DFT results

SrMgPH (R3̄m, No. 166); r2SCAN shifted to the HSE06 gap; refractive index at 589 nm (across c) 2.49; refractive index at 589 nm (along c) 2.57
Rb₂KVF₆ (P1̄, No. 2); DFT-HSE06; calculated least direct gap 3.72 eV
Na₃Sc₂UTe₆ (C2/m, No. 12); r2SCAN+rVV10; field gradient Vzz (Sc) -0.38 ×10²¹ V/m²; field gradient's asymmetry (Sc) 0.03; quadrupole coupling size (Sc) 2.00 MHz; highest NQR line (Sc) 0.429 MHz
Sc₆Zn₂₃Ge (Fm3̄m, No. 225); DFT-r2SCAN; absorption of a small sphere in water (400 to 700 nm) 14 μm²/μm³; absorption of a small sphere in water (700 to 1350 nm) 4.9 μm²/μm³
Ca₂NiO₄ (I4/mmm, No. 139); r2SCAN+U; unscreened plasma energy of free electrons 2.36 eV; least unscreened plasma energy over polarisations 1.71 eV; lowest plasmon 11.01 eV; sunlight absorbed by an opaque piece 68 %; daylight through a 10 nm film 65 %; width of hyperbolic range 0.00 eV
TlSrLaBr₆ (P3̄1c, No. 163); r2SCAN shifted to the HSE06 gap + SOC; refractive index at long wavelengths 1.81; electronic permittivity 3.26; refractive index at 589 nm 1.85; birefringence at long wavelengths 0.029; birefringence at 589 nm 0.031; Abbe number 27
Ac4MgCr3O12 (P-1); r2SCAN+U; electrons per atom (filled shells, O 2p) 4.9; band centre from the valence band top (filled shells, O 2p) -3.08 eV
tin ditelluride (Ibam, No. 72); r2SCAN+rVV10; band centre from the valence band top (filled shells, Te 5p) -1.91 eV
Mg₅Au₆Al (Immm, No. 71); DFT-r2SCAN; width of hyperbolic range 0.00 eV; mean interband ε2 from 800 to 2500 nm 35
AcAgHg2F8 (I-4m2); DFT-r2SCAN; calculated least direct gap 1.03 eV; calculated band gap with spin-orbit coupling 0.87 eV
NiCu₅Ge₂ (Pbam, No. 55); DFT-r2SCAN; mean Bader basin volume (Ni) 11.5 Å³; mean Bader basin volume (Cu) 11.3 Å³; mean Bader basin volume (Ge) 14.4 Å³
Ba₄Au (Pm3̄m, No. 221); DFT-r2SCAN; field gradient Vzz (Au) 0.00 ×10²¹ V/m²